hexagonal BiSnNi2 in P-6m2, in the unit cell of Cu2SnBi | DFT-PBE | density of states within about 0.2 eV of the Fermi level 0.615 states/eV per atom
tetragonal Ti4O5 in I4/m, pressurized to 3 GPa | GFN1-xTB (tight binding) | density of states within about 0.2 eV of the Fermi level 1.848 states/eV per atom